Computed values

DFT (PBEsol) predicts that orthorhombic ordered Zr₀.₅Ti₂.₅S₄ (Cmmm, no. 65) has a DOS within ~0.4 eV of E_F of 0.668 states/eV per atom.
DFT (PBEsol) predicts that monoclinic AgNi₂S₄ (P2/m, no. 10) has a DOS within ~0.4 eV of E_F of 0.405 states/eV per atom.
DFT (PBEsol) gives monoclinic Pt₃CoW₂Ti₂Si₈ (C2/m, no. 12) (under 4 GPa) a DOS within ~0.4 eV of E_F of 0.452 states/eV per atom.
rSCAN predicts that orthorhombic WN (Pnma, no. 62) has a DOS within ~0.4 eV of E_F of 0.374 states/eV per atom.
PBEsol+SOC predicts that NpAlGa (P6/mmm) (P6/mmm order with 20% unlike pairs) has a DOS within ~0.4 eV of E_F of 1.379 states/eV per atom, a highest spin magnetic moment among all atomic sites of 3.196 μB and a largest single-atom μ_orb (magnitude) of 2.487 μB.
DFT (r2SCAN) predicts that Ruddlesden–Popper Co₂La₃O₇ (remark: doubtful: the run may have ended in a false, metastable or unconverged electronic or spin state) has a DOS within ~0.4 eV of E_F of 0.333 states/eV per atom, a DOS spin polarization near E_F of -54.83 % and a highest spin magnetic moment among all atomic sites of 1.315 μB.
DFT (r2SCAN) predicts that Sc3YN2 (P63/mmc) (-2.4% biaxial strain in the (0001) plane) has a DOS within ~0.4 eV of E_F of 0.671 states/eV per atom, an elastic strain energy of 17.63 meV atom⁻¹ and a ⟨σ_∥⟩ (tension positive) of -7.277 GPa.
DFT (PBEsol) gives hexagonal ZnYSb (P6₃/mmc, no. 194) a DOS within ~0.4 eV of E_F of 0.522 states/eV per atom.